Q: What does HSE06 on r2SCAN geometries give for a single Fe atom inserted into an amorphous SiCN:H network with 39 at.% H (average of the lowest-energy sites of the cells) (remark: not checked against measurements; the glass is a bond-switching model)?
A: The (2+/+) thermodynamic transition level above the valence band edge is 1.56 eV, the (+/0) thermodynamic transition level above the valence band edge is 1.69 eV and the (0/-) thermodynamic transition level above the valence band edge is 3.41 eV.

Q: What does r2SCAN with HSE06 band edges give for Pt on Mg's site in MgZnO2 (space group Pmc21) (an ordered alloy) (remark: spin-orbit coupling matters here, and is left out; less sure for a partly filled d or f shell; a charge may not be stable; an unsure finite-size correction; the host's gap may be too narrow)?
A: The (3+/2+) thermodynamic transition level above the valence band edge is 0.08 eV and the (3+/2+) thermodynamic transition level below the conduction band edge is 3.79 eV.

Q: What does DD-RSH-CAM give for As on O's site in rutile SnO2 (space group P42/mnm) (remark: the host's gap may be too wide; this method missed its lab check)?
A: The (5+/3+) thermodynamic transition level above the valence band edge is 2.89 eV.

Task: estimate the DFT-HSE06 result for a palladium substitutional (Pd$_\text{C}$) in C (space group #227) (total magnetization (μB): 1 for q = +1, 2 for q = 0) (remark: the spin is unsure).
Answer: (+/0) thermodynamic transition level above the valence band edge 2.24 eV and (+/0) thermodynamic transition level below the conduction band edge 3.05 eV